| compound | space group | case | method | remark | result | experiment |
|---|---|---|---|---|---|---|
| hexagonal diamond Si | - | +1.5% biaxial strain in the (0001) plane | DFT-r2SCAN | - | lattice constant a 3.887 Å; lattice constant c 6.309 Å; density 2.260 g/cm³; mean distance to the nearest neighbour 2.373 Å; shortest distance from Si to its first shell of neighbours 2.373 Å; longest distance from Si to its first shell of neighbours 2.376 Å | unstrained Si (phase not stated): density 2.33 g/cm³ (p+ diffused layer); unstrained Si (δ, hP4, P63/mmc): a = 3.8, c = 6.28 Å (metastable, decompressed from β-Si) |
| CuRuY | Imma | - | HISS | - | density of states within about 0.2 eV of the Fermi level 0.425 states/eV per atom | - |
| Cl₆NiPd | R3̄ | - | PBE0 | not the ground state | calculated band gap 2.61 eV | - |
| Rh2CdSn3 | Fmmm | - | DFT-r2SCAN | - | density 8.821 g/cm³; mean distance to the nearest neighbour 2.732 Å; lattice constant a 6.236 Å; lattice constant b 8.874 Å; lattice constant c 9.177 Å; mean distance from the Sn site to its 10 nearest neighbours 2.993 Å | - |
| GaLiTe₂ | P4̄m2 | - | DFT-HSE06 | - | calculated band gap 1.48 eV | GaLiTe2 (chalcopyrite, I-42d): band gap 2.31 eV |
| AlAs₅BGa₃ | Imm2 | - | PET-MAD-S 1.6 (machine-learned potential) | - | bulk modulus 74 GPa | - |
| Mg₃Ni₂Pd₄Sb₃ | Imm2 | - | DFT-r2SCAN | - | density of states within about 0.4 eV of the Fermi level 0.370 states/eV per atom; highest zone-centre vibration of the computed cell 262.8 cm⁻¹; energy of mixing from MgPd2Sb and MgNi2Sb in the Fm-3m structure 25.15 meV/atom | - |
| CsF₄Ga | P4/mmm | - | DFT-PBEsol | - | formation energy -2.75 eV per atom | - |
| Ga₂Na₂OSe₃ | C2 | - | BLYP | doubtful: it includes the strain energy of another functional's geometry | formation energy -1.13 eV per atom | - |
| Sr3ZnCuO5 | Imm2 | - | PBEsol+DMFT | doubtful: the k-mesh, or the interpolation on it, may be too coarse | largest lasting moment of a d shell in the paramagnet 0.041 μB; mass enhancement of the quasiparticles 1.154 | - |
| RbScTe₂ | R3̄m | - | DFT-HSE06 | - | calculated smallest direct gap 2.295 eV | - |
| BiIn₂SbTe₆ | Pm | - | rVV10 | - | volume 33.9 Å³ per atom | - |
| Ge₂Nb | I4/mmm | on the lattice of WGe2 | PET-OMAD-S (machine-learned potential) | without LO-TO splitting | highest zone-center phonon frequency 235 cm⁻¹ | - |
| Ta2Ag3Pd | Pm | - | DFT-r2SCAN | - | bulk modulus 173 GPa | - |
| BeCd₂S₄Zn | R3m | - | LAK | doubtful: it includes the strain energy of another functional's geometry | formation energy -0.93 eV per atom | - |
| AlHfSc | P4/nmm | - | PET-OMat-S (machine-learned potential) | - | formation energy -0.19 eV per atom | - |
| C₂NNbW₂ | Amm2 | - | PET-OMAD-S (machine-learned potential) | - | lowest optical phonon at the zone centre (negative if imaginary) 191.8 cm⁻¹ | - |
| W2S3Te | P3m1 | -1% uniaxial strain along [11-20] | HSE06+D3(BJ) | - | calculated band gap 0.93 eV | - |
| AsInS₃Se | P1 | - | DFT-r2SCAN | - | formation energy -0.32 eV per atom | - |
| Al₂InN₃ | Cc | on the lattice of GaAl2N3 | r2SCAN+SOC | - | calculated band gap 3.00 eV | - |
| K2AgOBr | P4/mmm | - | DFT-PBEsol | - | formation energy -1.17 eV per atom | - |
| Mn₆N | P3̄1m | - | SevenNet-l3i5 (machine-learned potential) | - | lowest optical phonon at the zone centre (negative if imaginary) 76.11 cm⁻¹ | - |
| Li3ClI2 | Imm2 | -1.5% biaxial strain in the (001) plane | WC | - | volume 27.7 Å³ per atom | - |
| AlMn | Cmcm | - | DFT-r2SCAN | - | net magnetic moment 1.57 μB per atom | - |
| CsLi₂P | R3̄m | - | DFT-PBEsol | - | calculated smallest direct gap 0.613 eV | - |
| Mg3CdO4 | Pmmm | -0.75% uniaxial strain along [100] | PBEsol+D3 | - | calculated band gap 1.88 eV | - |
| O₅Sc₂Sr₂ | C2/m | at 2.5 GPa | mTASK | - | calculated smallest direct gap 5.310 eV | - |
| AuMg₄Rh | P4/mmm | - | DFT-HSE06 | - | bulk modulus 68 GPa | - |
| MoO₆Sr₂W | P1̄ | - | DFT-r2SCAN | without LO-TO splitting | highest zone-center phonon frequency 717 cm⁻¹ | - |
| B₂GeO₆Pb | R3̄ | - | DFT-HSE06 | - | calculated band gap 5.51 eV | - |
| In3Ga | Pm-3m | on the lattice of Mg3Ga | SCAN | - | density of states within about 0.2 eV of the Fermi level 0.432 states/eV per atom; mean Fermi velocity 11.96 10⁵ m/s | - |
| BrGa₂I₃ | C2 | - | rVV10 | - | volume 38.8 Å³ per atom | - |